SCAN run on RuRhAl2 (space group Fm-3m) (remark: doubtful: it includes the strain energy of another functional's geometry) finished: formation energy from the elements = -1.15 eV per atom
GGA-PBEsol run on NbTaN₂ (space group P3̄m1) finished: formation energy from the elements = -1.15 eV per atom
GGA-PBE run on KInSn (space group F-43m) finished: formation energy from the elements = -0.08 eV per atom
r2SCAN meta-GGA run on Au₂P₃ (space group C2/m) finished: formation energy from the elements = -0.17 eV per atom [expt.: formation enthalpy -24.1 kcal/mol (single crystal, 298 K)]
GGA-PBEsol run on TiW₃Al₂C₂ (space group P3̄m1), P3̄m1 site ordering, fraction of unlike pairs = 0% finished: formation energy from the elements = -0.23 eV per atom
GGA-PBEsol run on Mg₂Mn₃AlTe₈ (space group R3̄m) finished: formation energy from the elements = -0.30 eV per atom
revPBE run on Ti₆AlSiC₄ (space group P6̄m2) finished: formation energy from the elements = -0.83 eV per atom
r2SCAN meta-GGA run on BaBe3O4 (space group P-62c) finished: formation energy from the elements = -2.95 eV per atom